Calculated properties

PdTlBr3 (C2/c) was studied in r²SCAN+rVV10, where its band centre from the valence band top (filled shells, Br 4p) equals -2.60 eV. Within r²SCAN shifted to the HSE06 gap, Pa2Rb2O5F2 (I4/mmm) is found to have a refractive index at long wavelengths of 1.75, an electronic permittivity of 3.06, a refractive index at 589 nm of 1.78, a birefringence at long wavelengths of 0.080, a birefringence at 589 nm of 0.088 and a Abbe number of 37.